Relaxed structures from a DFT study of interstitial O at the As core of the 30° Shockley partial in GaAs (F-43m)

They can include metastable forms and reference structures, such as a clean host or a free molecule. Learned potentials proposed many of the starting structures, and made any amorphous part.

The defect in the dipole's cell (As288Ga288O, charge -2), relaxed in r2SCAN:
577
Lattice="21.4436 -19.6645 0.9696 20.3312 19.6645 -0.8532 0 0 16.0337" pbc="T T T"
As 12.495 9.403 -0.36
Ga 28.731 10.25 -0.288
As 17.196 6.129 -0.186
As 24.156 6.126 -0.152
Ga 19.515 6.94 -0.152
Ga 26.462 6.948 -0.205
As 19.492 9.394 -0.162
As 26.434 9.398 -0.207
Ga 14.829 10.213 -0.233
Ga 21.809 10.211 -0.155
As 14.854 12.674 -0.203
Ga 17.25 3.674 -0.124
Ga 24.219 3.673 -0.1
As 21.813 12.665 -0.117
Ga 17.186 13.485 -0.127
Ga 24.126 13.489 -0.145
As 24.156 15.94 -0.067
As 17.247 15.94 -0.038
Ga 19.578 16.773 -0.006
As 12.841 -0.43 0.094
Ga 12.942 -2.884 0.24
Ga 26.861 -2.86 0.234
As 29.296 -6.941 0.402
Ga 10.713 -6.195 0.433
As 10.686 -3.773 0.432
As 31.642 -3.587 0.395
Ga 31.623 -6.07 0.495
As 8.397 -6.983 0.596
Ga 6.132 -2.884 0.741
Ga 33.998 -2.808 0.864
As 6.205 -0.429 0.988
Ga 3.952 0.415 0.985
As 41.188 -0.428 1.137
Ga 38.912 0.411 1.181
As 4.229 2.871 1.225
As 34.159 -0.366 1.285
Ga 6.6 3.656 1.317
As 6.646 6.125 1.394
Ga 34.49 3.747 1.506
As 34.53 6.189 1.532
Ga 8.99 6.918 1.56
Ga 11.329 10.25 1.617
As 9.427 -0.568 1.744
As 11.415 2.786 1.696
As 32.19 2.996 1.675
As 13.687 6.121 1.72
Ga 29.912 7.007 1.67
As 29.894 9.445 1.691
Ga 13.721 3.657 1.794
Ga 27.681 3.684 1.849
As 27.626 6.14 1.79
Ga 16.012 6.939 1.802
As 16.002 9.399 1.784
As 22.966 9.391 1.845
Ga 18.327 10.212 1.839
Ga 25.276 10.212 1.807
As 25.27 12.659 1.842
As 18.431 2.855 1.902
As 25.385 2.857 1.908
Ga 20.742 3.668 1.915
As 20.682 6.122 1.86
Ga 22.994 6.939 1.853
As 18.343 12.668 1.878
Ga 20.665 13.489 1.899
As 23.223 -0.423 2.038
As 30.041 -0.409 1.953
Ga 18.552 0.403 2.041
Ga 25.521 0.403 2.004
As 20.716 15.943 1.986
Ga 23.038 16.777 1.969
As 16.252 -0.415 2.064
Ga 11.603 0.338 2.082
As 18.726 -16.79 2.216
Ga 21.043 -15.961 2.19
As 21.046 -3.689 2.178
Ga 16.388 -2.867 2.188
Ga 23.356 -2.875 2.185
As 21.11 -13.505 2.26
Ga 16.503 -12.67 2.311
Ga 23.434 -12.689 2.277
As 16.507 -10.221 2.325
As 23.454 -10.231 2.295
Ga 18.816 -9.408 2.287
Ga 25.782 -9.424 2.342
As 18.793 -6.956 2.261
As 25.771 -6.964 2.308
Ga 14.149 -6.14 2.325
Ga 21.104 -6.142 2.251
As 14.094 -3.69 2.26
As 28.052 -3.682 2.282
Ga 30.371 -2.822 2.32
Ga 11.874 -9.412 2.442
As 11.85 -6.968 2.446
Ga 28.095 -6.14 2.378
Ga 9.528 -2.865 2.433
Ga 32.167 0.656 2.377
As 30.452 -10.265 2.486
As 32.793 -6.936 2.536
Ga 7.243 -6.181 2.625
As 7.259 -3.75 2.698
Ga 35.134 -6.151 2.759
As 35.188 -3.693 2.847
Ga 37.545 -2.892 2.946
As 2.839 -0.423 2.996
Ga 7.574 0.369 2.967
Ga 0.556 0.413 3.053
As 37.778 -0.439 3.167
Ga 35.5 0.365 3.255
As 7.786 2.822 3.333
As 35.616 2.854 3.462
Ga 10.159 3.581 3.616
As 10.166 6.071 3.6
Ga 33.38 6.999 3.55
As 12.496 9.404 3.649
Ga 31.084 3.853 3.689
As 31.052 6.267 3.678
Ga 12.491 6.927 3.698
Ga 28.741 10.233 3.72
As 14.928 2.847 3.835
As 28.842 2.863 3.841
As 17.191 6.123 3.822
Ga 26.467 6.954 3.801
As 19.492 9.392 3.845
As 26.436 9.403 3.8
Ga 14.827 10.219 3.776
As 14.849 12.682 3.808
As 21.919 2.852 3.928
Ga 17.247 3.667 3.887
Ga 24.22 3.672 3.906
As 24.163 6.126 3.854
Ga 19.511 6.937 3.857
Ga 21.81 10.212 3.854
As 21.819 12.666 3.892
Ga 17.182 13.488 3.886
Ga 24.135 13.49 3.866
As 24.177 15.944 3.948
As 19.764 -0.419 4.035
Ga 22.057 0.4 4.027
Ga 28.912 0.382 3.977
As 17.237 15.944 3.981
Ga 19.57 16.775 4.006
As 12.756 -0.442 4.139
As 26.628 -0.423 4.052
Ga 15.058 0.396 4.057
As 22.189 -16.787 4.186
Ga 17.58 -15.966 4.238
Ga 24.527 -15.966 4.205
As 17.574 -3.69 4.188
As 24.534 -3.698 4.215
Ga 19.874 -2.871 4.167
Ga 26.849 -2.868 4.25
As 17.643 -13.507 4.299
As 24.592 -13.507 4.283
Ga 19.956 -12.688 4.271
As 19.971 -10.231 4.29
Ga 15.35 -9.407 4.337
Ga 22.288 -9.417 4.294
As 15.327 -6.961 4.312
As 22.27 -6.961 4.267
Ga 24.59 -6.152 4.296
Ga 17.629 -6.141 4.262
Ga 12.933 -2.886 4.273
Ga 26.929 -12.702 4.356
As 13.048 -10.231 4.414
As 26.956 -10.235 4.363
As 29.299 -6.939 4.41
As 31.656 -3.585 4.399
Ga 29.289 -9.416 4.464
Ga 10.682 -6.142 4.462
Ga 31.628 -6.069 4.501
As 10.64 -3.686 4.457
As 8.392 -6.991 4.609
Ga 6.166 -2.9 4.749
Ga 34.036 -2.846 4.857
As 6.353 -0.441 4.947
Ga 32.247 0.653 4.861
Ga 4.061 0.407 4.991
As 41.164 -0.425 5.153
Ga 38.874 0.411 5.216
As 4.25 2.869 5.233
As 34.365 -0.432 5.281
Ga 6.609 3.663 5.324
As 6.65 6.129 5.401
Ga 34.51 3.754 5.482
As 34.537 6.193 5.533
As 32.226 2.977 5.638
Ga 8.992 6.919 5.57
Ga 11.328 10.252 5.626
As 11.39 2.781 5.708
As 13.68 6.11 5.731
Ga 29.906 7.012 5.711
As 29.894 9.445 5.715
Ga 13.72 3.642 5.805
Ga 27.671 3.687 5.827
As 27.62 6.141 5.799
Ga 16.009 6.933 5.811
As 16 9.393 5.79
Ga 18.326 10.207 5.847
Ga 25.275 10.206 5.818
As 30.237 -0.351 5.948
As 18.444 2.856 5.906
As 25.377 2.856 5.916
Ga 20.751 3.671 5.921
As 20.686 6.124 5.866
Ga 22.997 6.938 5.858
As 22.965 9.389 5.853
As 18.346 12.664 5.883
As 25.264 12.652 5.858
Ga 20.668 13.488 5.905
As 16.329 -0.425 6.022
Ga 18.608 0.405 6.02
Ga 25.483 0.402 6.04
As 20.719 15.942 5.988
Ga 23.041 16.78 5.974
As 23.196 -0.425 6.061
As 18.72 -16.789 6.229
Ga 21.042 -15.964 6.203
As 14.13 -3.718 6.25
As 21.042 -3.689 6.188
Ga 16.415 -2.876 6.185
Ga 23.351 -2.876 6.196
Ga 11.644 0.362 6.193
As 21.109 -13.506 6.27
Ga 16.507 -12.666 6.315
Ga 23.434 -12.69 6.288
As 16.507 -10.218 6.334
As 23.456 -10.23 6.304
Ga 18.815 -9.406 6.296
As 18.791 -6.955 6.271
As 25.779 -6.958 6.318
Ga 14.167 -6.164 6.323
Ga 21.101 -6.142 6.261
As 28.074 -3.663 6.287
Ga 30.399 -2.785 6.318
Ga 11.884 -9.447 6.427
Ga 25.785 -9.421 6.356
As 11.875 -7.016 6.409
Ga 28.105 -6.126 6.385
As 30.453 -10.265 6.496
As 32.789 -6.935 6.547
Ga 7.238 -6.198 6.641
Ga 9.546 -3.027 6.572
As 7.234 -3.768 6.735
Ga 35.129 -6.149 6.778
As 35.172 -3.69 6.881
Ga 37.524 -2.88 6.962
As 2.876 -0.422 6.978
Ga 0.592 0.412 7.031
Ga 7.341 0.373 7.077
As 9.557 -0.636 7.154
As 37.694 -0.419 7.206
Ga 35.404 0.446 7.335
As 7.769 2.814 7.343
As 35.597 2.904 7.481
Ga 10.16 3.572 7.648
As 10.16 6.064 7.611
Ga 33.378 6.986 7.56
Ga 31.084 3.73 7.676
As 31.072 6.181 7.677
Ga 12.487 6.924 7.707
As 12.495 9.402 7.656
Ga 28.73 10.238 7.733
As 14.956 2.851 7.84
As 28.813 2.885 7.839
As 17.201 6.133 7.829
Ga 26.462 6.944 7.813
As 26.433 9.393 7.811
Ga 14.828 10.211 7.783
As 14.854 12.673 7.812
Ga 28.995 0.44 7.912
As 21.919 2.851 7.939
Ga 17.263 3.679 7.89
Ga 24.221 3.673 7.916
As 24.157 6.125 7.864
Ga 19.519 6.943 7.864
As 19.494 9.396 7.855
Ga 21.81 10.212 7.863
As 21.813 12.664 7.903
Ga 17.185 13.485 7.888
Ga 24.126 13.489 7.879
As 26.696 -0.411 8.03
Ga 15.237 0.408 8.024
As 17.245 15.94 7.976
As 24.151 15.937 7.96
Ga 19.576 16.774 8.007
As 13.005 -0.461 8.079
As 19.744 -0.418 8.06
Ga 22.037 0.398 8.051
As 22.199 -16.788 8.193
Ga 24.538 -15.973 8.218
As 17.573 -3.691 8.203
As 24.541 -3.689 8.221
Ga 19.872 -2.87 8.18
Ga 17.579 -15.959 8.251
As 17.64 -13.501 8.309
As 24.596 -13.512 8.29
Ga 19.954 -12.685 8.279
As 19.971 -10.228 8.298
Ga 15.344 -9.415 8.349
Ga 22.289 -9.413 8.302
As 15.323 -6.967 8.329
As 22.273 -6.957 8.274
Ga 17.626 -6.142 8.274
Ga 24.594 -6.145 8.302
Ga 12.988 -2.921 8.261
Ga 26.859 -2.86 8.251
Ga 26.937 -12.717 8.373
As 13.039 -10.236 8.428
As 26.957 -10.246 8.375
As 29.295 -6.94 8.42
As 31.641 -3.586 8.411
Ga 29.287 -9.417 8.473
Ga 10.741 -6.305 8.455
Ga 31.622 -6.069 8.512
As 10.764 -3.908 8.45
As 8.399 -6.997 8.621
Ga 6.118 -2.866 8.768
Ga 33.997 -2.807 8.879
Ga 3.998 0.394 9.038
As 6.255 -0.436 9.108
As 41.191 -0.427 9.128
Ga 38.914 0.412 9.183
As 34.158 -0.365 9.298
As 4.239 2.858 9.254
Ga 6.614 3.621 9.355
As 6.653 6.1 9.421
Ga 34.489 3.749 9.525
As 9.636 -0.608 9.637
As 34.528 6.19 9.552
Ga 8.99 6.916 9.581
Ga 11.328 10.25 9.633
As 11.441 2.788 9.705
As 32.189 2.996 9.693
As 13.695 6.126 9.734
Ga 29.911 7 9.688
As 29.898 9.436 9.71
Ga 13.744 3.664 9.806
As 27.625 6.136 9.808
Ga 16.018 6.943 9.819
As 16.003 9.401 9.801
Ga 25.281 10.218 9.825
As 18.443 2.858 9.918
As 25.383 2.856 9.926
Ga 20.75 3.673 9.931
Ga 27.679 3.681 9.867
As 20.687 6.126 9.876
Ga 22.998 6.943 9.87
As 22.971 9.395 9.862
Ga 18.327 10.213 9.856
As 18.339 12.668 9.895
As 25.281 12.666 9.86
Ga 20.66 13.488 9.916
As 30.04 -0.408 9.97
Ga 11.799 0.35 10.016
Ga 25.518 0.402 10.024
As 20.703 15.941 10.003
Ga 23.019 16.778 9.988
As 16.316 -0.419 10.08
As 23.22 -0.422 10.061
Ga 18.598 0.407 10.061
As 18.726 -16.789 10.231
Ga 21.043 -15.961 10.205
As 21.046 -3.687 10.198
Ga 16.417 -2.872 10.204
Ga 23.356 -2.873 10.204
As 21.109 -13.504 10.275
Ga 16.501 -12.669 10.329
Ga 23.433 -12.689 10.291
As 16.505 -10.22 10.346
As 23.453 -10.231 10.311
Ga 18.814 -9.406 10.305
As 18.792 -6.954 10.281
As 25.77 -6.964 10.326
Ga 14.166 -6.16 10.341
Ga 21.103 -6.141 10.269
As 14.131 -3.71 10.28
As 28.051 -3.681 10.3
Ga 30.371 -2.822 10.337
Ga 25.781 -9.424 10.361
Ga 28.094 -6.139 10.396
Ga 9.589 -2.951 10.376
Ga 32.166 0.656 10.394
As 30.452 -10.267 10.503
Ga 11.89 -9.456 10.463
As 11.883 -7.028 10.467
As 32.792 -6.936 10.552
Ga 7.255 -6.159 10.648
As 7.274 -3.721 10.716
Ga 35.133 -6.151 10.775
As 35.186 -3.693 10.862
Ga 37.543 -2.891 10.96
As 2.788 -0.422 11
Ga 0.521 0.417 11.054
As 37.779 -0.438 11.173
Ga 7.758 0.291 11.233
Ga 35.5 0.365 11.267
As 7.836 2.783 11.36
As 35.614 2.855 11.479
Ga 10.187 3.58 11.639
As 10.177 6.07 11.611
Ga 33.382 6.996 11.578
Ga 31.084 3.851 11.708
As 31.053 6.265 11.697
Ga 12.497 6.932 11.712
As 12.498 9.408 11.665
Ga 28.742 10.234 11.735
As 17.197 6.128 11.839
Ga 26.468 6.954 11.818
As 26.438 9.403 11.817
Ga 14.829 10.221 11.793
As 14.847 12.684 11.824
As 14.941 2.853 11.85
As 21.919 2.853 11.947
As 28.842 2.863 11.859
Ga 17.256 3.672 11.901
Ga 24.22 3.673 11.924
As 24.163 6.126 11.872
Ga 19.515 6.939 11.873
As 19.493 9.394 11.862
Ga 21.81 10.212 11.87
As 21.815 12.664 11.907
Ga 17.18 13.489 11.902
Ga 24.129 13.489 11.879
Ga 15.107 0.401 12.048
Ga 28.912 0.382 11.995
As 17.231 15.944 11.998
As 24.165 15.938 11.957
Ga 19.56 16.776 12.023
As 12.826 -0.442 12.107
As 19.764 -0.417 12.074
As 26.627 -0.423 12.071
Ga 22.057 0.401 12.055
As 22.183 -16.786 12.203
Ga 24.522 -15.963 12.22
As 17.578 -3.688 12.217
As 24.532 -3.695 12.233
Ga 19.877 -2.869 12.191
Ga 17.577 -15.965 12.253
As 17.642 -13.506 12.317
As 24.59 -13.504 12.296
Ga 19.954 -12.687 12.286
As 19.969 -10.229 12.307
Ga 22.286 -9.415 12.31
As 15.329 -6.96 12.342
As 22.269 -6.96 12.284
Ga 17.631 -6.139 12.285
Ga 24.589 -6.15 12.313
Ga 12.952 -2.893 12.271
Ga 26.848 -2.868 12.268
O 9.19 -0.44 12.3
Ga 26.932 -12.711 12.373
As 26.957 -10.241 12.379
Ga 15.351 -9.407 12.36
As 29.299 -6.94 12.426
As 10.674 -3.731 12.418
As 31.657 -3.586 12.416
As 13.051 -10.235 12.452
Ga 29.289 -9.417 12.481
Ga 10.702 -6.172 12.451
Ga 31.628 -6.07 12.518
As 8.399 -6.99 12.623
Ga 6.137 -2.866 12.766
Ga 34.037 -2.846 12.874
Ga 32.251 0.651 12.877
As 6.163 -0.417 12.988
Ga 3.931 0.432 13.013
As 41.142 -0.423 13.165
Ga 38.859 0.411 13.23
As 4.238 2.879 13.249
As 34.371 -0.432 13.296
Ga 6.626 3.636 13.336
As 6.653 6.111 13.413
Ga 34.51 3.753 13.503
As 34.538 6.193 13.559
Ga 8.994 6.911 13.581
Ga 11.328 10.25 13.642
As 11.421 2.818 13.719
As 32.227 2.976 13.656
As 13.691 6.128 13.745
Ga 29.907 7.016 13.728
As 29.894 9.45 13.732
Ga 13.738 3.667 13.821
Ga 27.672 3.688 13.845
As 27.621 6.144 13.817
Ga 16.016 6.942 13.827
As 16.003 9.4 13.807
Ga 25.275 10.208 13.833
As 18.438 2.856 13.927
As 25.377 2.857 13.935
Ga 20.747 3.67 13.941
As 20.685 6.123 13.884
Ga 22.996 6.938 13.875
As 22.965 9.389 13.87
Ga 18.328 10.21 13.864
As 18.344 12.665 13.9
As 25.265 12.654 13.869
Ga 20.665 13.487 13.921
As 30.24 -0.352 13.964
As 20.712 15.941 14.004
Ga 23.03 16.779 13.983
As 9.439 -0.562 14.075
As 16.288 -0.417 14.066
As 23.195 -0.424 14.086
Ga 11.676 0.396 14.105
Ga 18.579 0.405 14.054
Ga 25.482 0.403 14.061
As 18.714 -16.789 14.244
Ga 21.034 -15.961 14.216
As 21.041 -3.689 14.212
Ga 16.402 -2.868 14.207
Ga 23.35 -2.875 14.216
As 21.106 -13.504 14.284
Ga 16.508 -12.665 14.335
Ga 23.431 -12.686 14.3
As 23.455 -10.228 14.319
Ga 18.815 -9.405 14.316
As 18.79 -6.953 14.294
As 25.779 -6.956 14.332
Ga 14.158 -6.148 14.345
Ga 21.101 -6.141 14.281
As 14.114 -3.699 14.278
As 28.075 -3.663 14.304
Ga 30.4 -2.785 14.335
As 16.507 -10.216 14.357
Ga 25.784 -9.419 14.368
As 11.862 -6.984 14.442
Ga 28.106 -6.126 14.402
As 30.453 -10.27 14.511
Ga 11.879 -9.422 14.457
Ga 9.537 -2.975 14.479
As 32.789 -6.936 14.563
Ga 7.236 -6.186 14.65
As 7.237 -3.755 14.727
Ga 35.129 -6.15 14.795
As 35.172 -3.69 14.899
Ga 37.523 -2.88 14.982
As 2.8 -0.421 15.001
Ga 7.37 0.368 15.04
Ga 0.537 0.418 15.057
As 37.697 -0.42 15.23
Ga 35.406 0.442 15.355
As 7.777 2.808 15.369
As 35.598 2.9 15.499
As 10.161 6.063 15.625
Ga 33.375 6.998 15.581
Ga 10.163 3.569 15.662
Ga 31.086 3.733 15.693
As 31.073 6.184 15.694
Ga 12.488 6.926 15.723
Ga 28.999 0.442 15.928
As 14.938 2.852 15.861
As 28.814 2.887 15.856
As 26.701 -0.411 16.046
As 21.916 2.851 15.958
As 19.727 -0.418 16.085
Ga 15.115 0.399 16.052
Ga 22.025 0.398 16.071
As 22.187 -16.785 16.207
Ga 24.526 -15.959 16.225
As 17.559 -3.685 16.226
As 24.543 -3.689 16.238
Ga 19.862 -2.869 16.2
Ga 17.579 -15.96 16.269
As 17.642 -13.503 16.327
As 24.591 -13.502 16.304
Ga 19.956 -12.686 16.297
As 19.974 -10.229 16.316
Ga 22.291 -9.414 16.319
As 22.276 -6.958 16.291
Ga 17.619 -6.137 16.294
Ga 24.596 -6.146 16.318
Ga 26.934 -12.711 16.375
As 26.957 -10.241 16.385
Ga 15.341 -9.405 16.368
As 15.313 -6.956 16.35
As 13.033 -10.219 16.453
Ga 29.289 -9.418 16.487
